DFT results

At the DFT (PBEsol) level, As$_2$Cd$_2$I$_2$MgZn (space group Pm) (1/1 superlattice) shows a mean nearest-neighbour (NN) separation for zinc of 2.337 angstrom and a mean nearest-neighbour (NN) separation for magnesium of 2.510 angstrom.